DFT results

monoclinic Mo2SSeTe2 [Cm, monoclinic], strained +2.25% in shear between [100] and [010] by rVV10 -> mean nearest-neighbour (NN) spacing 2.568 Å, minimum first-shell coordination distance d_min of Te 2.736 Å, first-shell Te bond distance (max.) 2.773 Å
C16 Zr2Ni [I4/mcm, tetragonal], +3% (001) biaxial strain, out-of-plane dimension fixed by PBE -> mean nearest-neighbour (NN) spacing 2.758 Å, minimum first-shell coordination distance d_min of Zr 2.827 Å, first-shell Zr bond distance (max.) 3.544 Å
hexagonal InAl3C3 [P-6m2, hexagonal], uniaxial [1-100] strain of +1.5%, laterally clamped by PBEsol -> mean nearest-neighbour (NN) spacing 2.030 Å, minimum first-shell coordination distance d_min of Al 1.979 Å, first-shell Al bond distance (max.) 2.132 Å
trigonal Sc4AlBN6 [P3m1, trigonal], keeping the Ga4AlBN6 lattice by r2SCAN -> mean nearest-neighbour (NN) spacing 1.805 Å, ⟨d⟩ from the Sc site to its 4 NNs 1.948 Å
NdS [Fm-3m], +2.4% uniaxial strain along [001], other dimensions held by PBE -> mean nearest-neighbour (NN) spacing 2.892 Å, minimum first-shell coordination distance d_min of Nd 2.892 Å, first-shell Nd bond distance (max.) 2.961 Å
rhombohedral Cs6OCl4 [R-3c, rhombohedral], uniaxial [0001] strain of +2%, laterally clamped by PBEsol -> mean nearest-neighbour (NN) spacing 3.059 Å, minimum first-shell coordination distance d_min of Cl 3.429 Å, first-shell Cl bond distance (max.) 3.829 Å
monoclinic TiGeSi [C2/c, monoclinic], +1.6% (001) biaxial strain, out-of-plane dimension fixed by PBEsol -> mean nearest-neighbour (NN) spacing 2.577 Å, minimum first-shell coordination distance d_min of Si 2.572 Å, first-shell Si bond distance (max.) 2.868 Å
rock-salt YSe [Fm-3m], -3% biaxial strain in the (001) plane, other dimensions held by PBEsol -> mean nearest-neighbour (NN) spacing 2.757 Å, minimum first-shell coordination distance d_min of Y 2.757 Å, first-shell Y bond distance (max.) 2.842 Å